Computed values

| Compound | Symmetry | Case | Method | Result |
|---|---|---|---|---|
| Y2RuNiZn | Imm2 | -1% (001) biaxial strain | r2SCAN meta-GGA | volume 18.9 Å^3/atom |
| NaInSe2 | R-3m | - | DFT (PBEsol) | lowest ω_opt(Γ) (< 0 if imaginary) 93.43 cm⁻¹; orientation-averaged phonon thermal conductivity at 300 K 1.850 W m-1 K-1; 300 K lattice thermal conductivity (LTC) transverse to the c axis 2.260 W m-1 K-1; c-axis κ_lat at 300 K 1.032 W m-1 K-1; average lattice thermal conductivity of the isotopically pure crystal at 300 K 1.859 W m-1 K-1 |
| AlB2PAs2 | Imm2 | uniaxial [010] strain of -1% | HSE06 hybrid DFT | calculated band gap 1.40 eV |
| WCo | Pmma | +1.5% biaxial strain in the (001) plane, other dimensions held | DFT (PBEsol) | lowest ω_opt(Γ) (< 0 if imaginary) 66.95 cm⁻¹ |
| KTlS2 | P-6m2 | - | DFT (PBEsol) | lowest ω_opt(Γ) (< 0 if imaginary) 71.85 cm⁻¹; relative permittivity εr (electronic contribution, averaged over directions) 5.190; zero-frequency electronic refractive index (directional average) 2.278 |
| MgCd2HgS4 | I-42m | -0.5% biaxial strain in the (001) plane | DFT (PBEsol) | elastic strain energy 0.179 meV atom⁻¹; half-trace of the in-plane stress tensor (compression negative) -0.238 GPa |
| Sr2CdSb2 | Cmc21 | +1% uniaxial strain along [001] | HSE06 hybrid DFT | lowest ω_opt(Γ) (< 0 if imaginary) 52.03 cm⁻¹ |
| Ba2AlBiO6 | Fm-3m | - | SevenNet-0 (machine-learned potential) | volume 14.1 Å^3/atom |